Q: What does DFT (r2SCAN) give for Y6SeO12 [R-3] (at 600 K)?
A: The κ<sub>L</sub> is 3.1 W m-1 K-1, the phonon thermal conductivity of the isotopically pure crystal is 3.1 W m-1 K-1, the lattice thermal conductivity at a crystallite size of 100 nm is 2.5 W m-1 K-1, the lattice thermal diffusivity is 1.0 mm²/s, the volumetric specific heat at constant volume is 2.93 MJ/(m³ K) and the heat-capacity-weighted mean anharmonic linewidth relative to frequency (%) is 3.8.

As measured, Al3Sc2Y3O12 (Ia-3d) has a thermal conductivity of 8.5 W/(m K) (garnet, 298 K, undoped).
Task: estimate the DFT (r2SCAN) result for YSAG (Al<sub>3</sub>Sc<sub>2</sub>Y<sub>3</sub>O<sub>12</sub>) (at 300 K).
Answer: κ<sub>L</sub> 6.0 W m-1 K-1, phonon thermal conductivity of the isotopically pure crystal 6.1 W m-1 K-1, lattice thermal conductivity at a crystallite size of 100 nm 3.7 W m-1 K-1, lattice thermal diffusivity 2.3 mm²/s, volumetric specific heat at constant volume 2.56 MJ/(m³ K) and heat-capacity-weighted mean anharmonic linewidth relative to frequency (%) 1.5

Task: estimate the DFT (r2SCAN) result for Nb21S8 [I4/m] (at 300 K) (remark: metallic, and in good metals electrons carry most of the heat; the lattice part leaves out scattering by electrons, so may be too high).
Answer: κ<sub>L</sub> 8.2 W m-1 K-1, phonon thermal conductivity of the isotopically pure crystal 8.2 W m-1 K-1, lattice thermal conductivity at a crystallite size of 100 nm 5.3 W m-1 K-1, lattice thermal diffusivity 3.6 mm²/s, volumetric specific heat at constant volume 2.28 MJ/(m³ K) and heat-capacity-weighted mean anharmonic linewidth relative to frequency (%) 0.74

Q: What does r2SCAN+U give for triclinic Ba<sub>2</sub>FeB<sub>2</sub>O<sub>6</sub> [P-1] (at 300 K)?
A: The κ<sub>L</sub> is 2.3 W m-1 K-1, the phonon thermal conductivity of the isotopically pure crystal is 2.3 W m-1 K-1, the lattice thermal conductivity at a crystallite size of 100 nm is 1.9 W m-1 K-1, the lattice thermal diffusivity is 1.0 mm²/s, the volumetric specific heat at constant volume is 2.27 MJ/(m³ K) and the heat-capacity-weighted mean anharmonic linewidth relative to frequency (%) is 3.6.